Computed values

## La<sub>2</sub>BiO<sub>2</sub>(103) [I4/mmm] on top of InSb(110) [F-43m]
r2SCAN+rVV10 results
shortest nearest-neighbour distance across the interface: 2.22 Å
interface dipole: -0.47 eV